Calculated properties

Task: estimate the DFT-r2SCAN result for an O atom (bonded to 1 In and 4 Zn; 3.35 Å from the defect) at an O vacancy holding one H (charge -1; as H on metal; the missing O was bonded to 4 Zn; nearest metals Zn at 1.7 Å, Zn at 1.7 Å, Zn at 1.9 Å, Zn at 2.3 Å and Zn at 3.2 Å) in a-InZnO (In:Zn = 1:2) (remark: such values missed their lab check; a learned potential made the glass; it may ionize in a larger cell; metals trap two of the electrons, and in HSE06 such forms are almost never as stable as charge +1; the sign means little, as η is near 1).
Answer: ¹⁷O C_Q -2.07 MHz and electric-field-gradient (EFG) asymmetry η 0.94